Computed values

1. AsIn₃P₂ [C222, no. 21]: r2SCAN+SOC hole mass (harmonic mean over directions) 0.114 m_e
2. Mg₂O₄Zr [Imma, no. 74]: HLE16 (remark: doubtful) hole mass (harmonic mean over directions) 2.327 m_e
3. KNa2SbO4 [I-42m]: HSE06 (remark: doubtful) hole mass (harmonic mean over directions) 5.529 m_e
4. Ba4Y3BiO10 [P1]: GGA-PBEsol (remark: doubtful) hole mass (harmonic mean over directions) 3.214 m_e
5. InGaAl2As2Sb2 [P2]: r²SCAN hole mass (harmonic mean over directions) 0.154 m_e, highest zone-centre vibration of the computed cell 338.8 cm⁻¹
6. BeNaP [P6̄m2, no. 187]: GGA-PBEsol hole mass (harmonic mean over directions) 0.590 m_e, shear modulus (Hill average) 34.87 GPa, Young's modulus (Hill average) 85.85 GPa, elastic constant C11 178.3 GPa, elastic constant C12 41.38 GPa
7. Ca4SeTe3 [R3m]: r²SCAN (remark: doubtful) hole mass (harmonic mean over directions) 1.860 m_e
8. Ag₂Al₂SSe₃ [C2, no. 5]: TASK (remark: doubtful) hole mass (harmonic mean over directions) 0.786 m_e